First-principles data

An O atom (bonded to 2 In, 1 Ga and 1 Zn at 1.95 to 2.24 Å) in low-density a-InGaZnO4 model with ρ = 4.75 g·cm⁻³ (pristine structure from quench run 4) was studied in r2SCAN with semicore states (remark: such values missed their lab check; a learned potential made the glass), where its quadrupole coupling C_Q of ¹⁷O equals 4.56 MHz.